DFT results

PBEsol gives InBPSb [P3m1] a c33 of 205.7 GPa, a c44 of 33.74 GPa, a ν_VRH of 0.246, an estimated Vickers hardness (empirical correlation) of 7.155 GPa, a longitudinal sound velocity vl (polycrystalline) of 5.111 km/s and a transverse sound velocity vt of the polycrystalline aggregate of 2.967 km/s.
HSE06 gives the rubidium niobium oxide Rb₃NbO₄ [I4̄2m] a c33 of 38.39 GPa, a c44 of 11.84 GPa, a ν_VRH of 0.359, a longitudinal sound velocity vl (polycrystalline) of 3.486 km/s, a transverse sound velocity vt of the polycrystalline aggregate of 1.636 km/s and a θD from the mean sound velocity of 188.6 K.
PBEsol predicts that V₄WC₄N [R3̄m] has a c33 of 574.2 GPa, a c44 of 217.8 GPa, a ν_VRH of 0.244, a longitudinal sound velocity vl (polycrystalline) of 8.616 km/s, a transverse sound velocity vt of the polycrystalline aggregate of 5.015 km/s and a θD from the mean sound velocity of 796.0 K.
r²SCAN gives the manganese aluminum germanide MnAl₆Ge₂ [P6̄2m] (in the unit cell of MnAl₆Si₂) a c33 of 154.3 GPa, a c44 of 67.89 GPa, a ν_VRH of 0.274, a longitudinal sound velocity vl (polycrystalline) of 6.668 km/s, a transverse sound velocity vt of the polycrystalline aggregate of 3.720 km/s and a θD from the mean sound velocity of 498.8 K.
r²SCAN predicts that the magnesium indium tin nitride MgIn₂SnN₄ [I4̄2m] (in the unit cell of MgIn₂GeN₄) has a c33 of 205.9 GPa, a c44 of 93.69 GPa, a ν_VRH of 0.375, a longitudinal sound velocity vl (polycrystalline) of 6.330 km/s, a transverse sound velocity vt of the polycrystalline aggregate of 2.829 km/s and a θD from the mean sound velocity of 397.8 K.
PBEsol predicts that the silver copper titanium sulfide Ag₂Cu₂TiS₄ [I4̄2m] has a c33 of 108.0 GPa, a c44 of 21.16 GPa, a ν_VRH of 0.340, a longitudinal sound velocity vl (polycrystalline) of 4.669 km/s, a transverse sound velocity vt of the polycrystalline aggregate of 2.298 km/s and a θD from the mean sound velocity of 287.9 K.
r²SCAN+D3(BJ) predicts that Mo₂SSe₃ [P3m1] has a c33 of 54.81 GPa, a c44 of 17.41 GPa and a ν_VRH of 0.217.
r²SCAN gives the magnesium cadmium zinc selenide MgCdZn₄Se₆ [P3m1] a c33 of 114.2 GPa, a c44 of 19.16 GPa, a ν_VRH of 0.325, a longitudinal sound velocity vl (polycrystalline) of 4.257 km/s, a transverse sound velocity vt of the polycrystalline aggregate of 2.169 km/s and a θD from the mean sound velocity of 250.2 K.
r²SCAN gives the barium magnesium zinc nitride Ba₂MgZnN [P4/mmm] a c33 of 95.14 GPa, a c44 of 23.83 GPa, a ν_VRH of 0.252, a longitudinal sound velocity vl (polycrystalline) of 3.880 km/s, a transverse sound velocity vt of the polycrystalline aggregate of 2.234 km/s and a θD from the mean sound velocity of 244.5 K.
PBEsol gives Cd₄STe₃ [P3m1] a c33 of 74.85 GPa, a c44 of 11.64 GPa, a ν_VRH of 0.357, a longitudinal sound velocity vl (polycrystalline) of 3.332 km/s, a transverse sound velocity vt of the polycrystalline aggregate of 1.573 km/s and a θD from the mean sound velocity of 166.3 K.
r²SCAN predicts that intermetallic Ru₄Ni₅ [I4/mmm] has a c33 of 410.6 GPa, a c44 of 157.4 GPa, a ν_VRH of 0.300, a longitudinal sound velocity vl (polycrystalline) of 6.301 km/s, a transverse sound velocity vt of the polycrystalline aggregate of 3.366 km/s and a θD from the mean sound velocity of 490.0 K.
PBEsol gives intermetallic Hf₃PdNi₂ [P4/mmm] a c33 of 209.2 GPa, a c44 of 45.78 GPa, a ν_VRH of 0.397, a longitudinal sound velocity vl (polycrystalline) of 4.062 km/s, a transverse sound velocity vt of the polycrystalline aggregate of 1.682 km/s and a θD from the mean sound velocity of 223.8 K.